When Y2VCo16 in R3m is calculated with DFT-r2SCAN, the states at the Fermi level is 0.91 per eV per atom.
We ran DFT-r2SCAN on Ag5Au4In in No. 12 and found that its states at the Fermi level is 0.25 per eV per atom.
When La2MgNi2 in Cmmm is calculated with DFT-r2SCAN, the states at the Fermi level is 0.77 per eV per atom.
We ran DFT-r2SCAN on Sr2CaGa in No. 123 and found that its states at the Fermi level is 0.76 per eV per atom.
When BaPdInSn2 in No. 107 is calculated with DFT-r2SCAN, the states at the Fermi level is 0.32 per eV per atom.
We ran DFT-r2SCAN on Ti3Pt2Zn2 in Cmmm and found that its states at the Fermi level is 0.48 per eV per atom.
When Ca2GaSi in No. 38 is calculated with DFT-r2SCAN, the states at the Fermi level is 0.28 per eV per atom.
We ran DFT-r2SCAN on ScMn6Sn2Ge4 in No. 191 and found that its states at the Fermi level is 0.37 per eV per atom.
We ran DFT-r2SCAN on BaIn6Ga2 in No. 123 and found that its states at the Fermi level is 0.49 per eV per atom.
We ran r2SCAN+rVV10 on BaNiSb2 in No. 42 and found that its states at the Fermi level is 0.57 per eV per atom.
When CuAu6Ge in No. 139 is calculated with DFT-r2SCAN, the states at the Fermi level is 0.29 per eV per atom.
We ran DFT-r2SCAN on Sc2RuGe2 in No. 127 and found that its states at the Fermi level is 0.42 per eV per atom.
When YRh2Sn in No. 194 is calculated with DFT-r2SCAN, the states at the Fermi level is 0.62 per eV per atom.
When Ba2TiSe3S in No. 71 is calculated with r2SCAN+rVV10, the states at the Fermi level is 0.033 per eV per atom.
When LaYZr2 in No. 99 is calculated with DFT-r2SCAN, the states at the Fermi level is 1.04 per eV per atom.
When Ag4PoSe in No. 38 is calculated with DFT-r2SCAN, the states at the Fermi level is 0.013 per eV per atom.
When CaRh2GeSi in No. 107 is calculated with DFT-r2SCAN, the states at the Fermi level is 0.27 per eV per atom.
When Ti2CuZn3 in Pmm2 is calculated with DFT-r2SCAN, the states at the Fermi level is 0.43 per eV per atom.
We ran DFT-r2SCAN on Ti2Au3 in No. 129 and found that its states at the Fermi level is 0.43 per eV per atom.
We ran DFT-r2SCAN on VNi4Pt4 in No. 139 and found that its states at the Fermi level is 0.72 per eV per atom.
When Zr3PdPt2ZnGa2 in No. 38 is calculated with DFT-r2SCAN, the states at the Fermi level is 0.32 per eV per atom.
We ran DFT-r2SCAN on V3CrPd12 in No. 123 and found that its states at the Fermi level is 0.89 per eV per atom.
When V4InC2P in No. 187 is calculated with DFT-r2SCAN, the states at the Fermi level is 0.56 per eV per atom.
We ran DFT-r2SCAN on NbPt2 in No. 71 and found that its states at the Fermi level is 0.53 per eV per atom.